Calculated properties

Q: What does r²SCAN give for K6MgSi8 (space group I-42m)?
A: The atomic volume is 32.0 Å³ per atom.

Q: What does r²SCAN give for Mg3Sc2N4 (space group Cm) (treated as non-magnetic)?
A: The atomic volume is 13.5 Å³ per atom.

Q: What does r2SCAN+DMFT at 600 K with a fixed double counting, paramagnetic give for NbCo2Pt (space group I4/mmm) (double counting: fixed, kelvin: 600)?
A: The band gap of the paramagnetic state from DMFT is 0.0 eV.

Task: estimate the r²SCAN result for NbPdZn2 (space group Fm-3m).
Answer: density 9.19 g cm⁻³, E_compound − E_competing phases 256 meV/atom, E_coh per atom 3.51 eV atom⁻¹ and DOS at E_F 0.61 per eV per atom